{"formula": "BaMgPH", "sg": "P4/nmm", "xc": "derived from G0W0 with the Bethe-Salpeter equation (from r2SCAN)", "calculated absolute offset of the optical energy gap from 4.4 eV [eV]": 1.89}